Simulation summary

wz-BeO with a cation-site Mg concentration of 50% (stress-free, Be24Mg24O48 SQS supercell, one configuration) was studied in r²SCAN+rVV10 (remark: the same calculation in HSE06 missed its lab check), where its computed band gap (counting any defect levels) equals 5.15 eV.